Calculated properties

Crystal	Space group	System	Functional	Remark	Energy of substitution [eV]
tetragonal CaLa$_2$Se$_4$	I-42d	Cl atom occupying a Se lattice site, site fraction 1/16	OFR2	doubtful: it includes the strain energy of another functional's geometry	0.3
cubic Nb$_2$MoCo	Fm-3m	Ti atom occupying a Nb lattice site, site fraction 1/16	PBEsol	-	-0.6
Rh2Al5	P63/mmc	Zn substituting for Rh (12-fold site), 1 in 8	WC	doubtful: it includes the strain energy of another functional's geometry	3.2
tetragonal Sc$_2$CuSe$_4$	I4$_1$/amd	Br atom occupying a Se lattice site, site fraction 1/16	PBEsol	-	-1.1